Calculated properties

Calculations on InP (F-43m) with S on 1.56% of the P sites (3.1×10²⁰ cm⁻³) (periodic array of neutral dopants, at the undoped r2SCAN+rVV10 lattice, no spin-orbit coupling) with TASK on r²SCAN geometries (remark: not checked against measurements; the sampled k-points may miss some valleys) yield an εF − εc for the undoped host with a jellium background at matched electron concentration of 0.643 eV.
With transition-state theory on optB88-vdW//r²SCAN+rVV10, we obtain for the reaction Cl* + SiMe3(NMe2) → NMe2* + SiMe3Cl (SiMe3(NMe2) = (dimethylamino)trimethylsilane) on (0001)-oriented β-Si₃N₄ surface functionalized with chlorine at 6.0 atoms/nm² and NH at 6.0 groups/nm² (1.50 nm² cell, gas at 10 Pa) (remark: r2SCAN+rVV10 missed its lab check on sticking probabilities; the saddle covers only part of the step) an Arrhenius activation energy at 250 °C, relative to the adsorbed state of 3.57 eV, a base-10 logarithm of the unimolecular rate constant from the adsorbed state in s⁻¹ at 250 °C of -26.5, a log10(k_rev/s⁻¹) at 250 °C of -26.1 and a log10 of the reactive sticking coefficient at 250 °C of -38.5.
Calculations on a C atom (bonded to 2 H, C and S) of intact adsorbed BuSH on bare Ru(0001) slab (coverage 0.99 per nm²) with RPBE ΔSCF on r²SCAN+rVV10 geometries (remark: not checked against measurements; at best metastable, as a reacted form is lower) yield a core-level C 1s binding-energy shift (relative to C bonded to 2 H, C and S in gaseous BuSH, after adding the adsorbate-free surface's work function) of -1.43 eV.
With r²SCAN, we obtain for the recoil ejection of Br from the surface of copper (111) (clean starting surface, added bromine coverage 9.1 nm⁻²) (kick along the outward normal to the Br atom, which has 1 Br-Cu bond to the surface and is outermost, 0.66 nm² cell at 0 K) a length of the Br-Cu bond anchoring it to the surface prior to recoil of 2.29 Å, an initial Bader charge of the Br recoil atom of -0.52 e and an average net atomic charge (Bader) per Cu atom bonded to it before the recoil is applied of 0.53 e.